First-principles data

| Formula | Space group | Case | Theory | Formation enthalpy [eV] |
|---|---|---|---|---|
| NbMo2Pt4Al4 | Cm, no. 8 | neutral missing Mo atom (v_Mo) (next to 6 Al and 6 Pt), 33-site supercell, all Δμ = 0 relative to the elemental phases | r2SCAN | 0.56 |